At the r²SCAN+rVV10 level, 1L-ZrS2/Ta (111) (remark: the sheet didn't stay whole) shows a unrelaxed work of separation of 3.231 J/m², a spacing of 1.352 Å, a work function of the contact of 3.849 eV and a change of vacuum level on adding the sheet of 1.422 eV.

According to r²SCAN+rVV10 with HSE06 band edges, tetragonal PrOBr (001) on monoclinic BiS2 (10-1) (remark: 4f levels left out) has a valence offset (film less substrate) of -1.60 eV.

At the r²SCAN+rVV10 with HSE06 band edges level, cubic CdS (110) on tetragonal Nd2O2Te (103) (remark: 4f levels left out) shows a valence offset (film less substrate) of -1.43 eV and a conduction offset (film less substrate) of -1.49 eV.

At the r²SCAN+rVV10 with HSE06 band edges level, double perovskite Ca3WO6 (10-1) on tetragonal HgCdTe2 (100) [zincblende (110)] shows a valence offset (film less substrate) of -2.76 eV and a conduction offset (film less substrate) of 1.42 eV.

At the r²SCAN+rVV10 with HSE06 band edges level, monoclinic La2Si2O7 (011) on rhombohedral LaAlO3 (10-14) shows a valence offset (film less substrate) of 0.50 eV and a conduction offset (film less substrate) of 2.20 eV.

According to r²SCAN+rVV10, monolayer BiOCl on TiN(110) (remark: the sheet didn't stay whole) has a unrelaxed work of separation of 2.474 J/m², a spacing of 2.279 Å, a work function of the contact of 3.103 eV and a change of vacuum level on adding the sheet of 1.469 eV.

At the r²SCAN+rVV10 level, Mo(110) on Al-ended Ti2AlN(0001) (211 MAX structure) (remark: this method failed its lab check) shows a work of separation of 4.65 J/m², a work of adhesion (at most twice the metal's surface energy) of 4.65 J/m² and a contact angle of 68 degrees.

According to r²SCAN with hybrid band edges, amorphous Al0.5Ca0.5O0.76N0.33/4H-SiC (remark: a learned potential made the glass) has a hole barrier of 1.181 eV.

According to r²SCAN+rVV10 with HSE06 band edges, β-W (110) on cubic SrZrO3 (110) (remark: this method failed a lab check: a barrier's change between two metals on one substrate) has an electron barrier of 1.14 eV and a hole barrier of 3.71 eV.

According to r2SCAN meta-GGA, substitutional C on the Ge site at the GaAs/Ge(110) interface (at a coverage of 0.73 × 10¹⁴ atoms cm⁻²) has a segregation energy (from the interior of Ge) of -0.22 eV and a shift of the band offsets (GaAs less Ge) of 0.02 eV.

According to r²SCAN+rVV10, a zinc-blende ZnTe (110)/cubic ZrO2 (110) junction has a work of separation of 0.75 J/m², a shortest distance across of 1.86 Å and an interface dipole of 1.42 eV.

At the r²SCAN+rVV10 level, Pnma ZrPtGe(100) on Pm-3m ScRh3(100) shows a work of separation of 5.06 J/m², a shortest distance across of 2.46 Å and a contact potential of -1.26 eV.

At the r²SCAN+rVV10 with HSE06 band edges level, monoclinic Pt3Si (10-1) on cubic Ge (110) (remark: this method failed a lab check: a barrier's change between two metals on one substrate) shows an electron barrier of 0.51 eV and a hole barrier of 0.16 eV.

At the r²SCAN+rVV10 level, LaAlO3 (10−14) (rhombohedral perovskite structure) covered by Ir (001) shows a spacing of 2.00 Å.

According to r²SCAN with HSE06 band edges, ZrMo2 on c-BN(001) (remark: this method failed its lab check) has an electron barrier of 3.60 eV and a hole barrier of 2.19 eV.

According to r²SCAN+rVV10, a fcc Al (110)/pyrochlore La2Zr2O7 (110) junction has a shortest distance across of 1.81 Å and an interface dipole of 1.78 eV.